Compound; Space group; Functional; Effective electron mass in the a direction [m₀]; b-axis electron effective mass [m₀]; Effective electron mass along c* [m₀]
potassium scandium indium oxide K3ScIn2O6; C2/m; r2SCAN; 0.34; 0.35; 0.55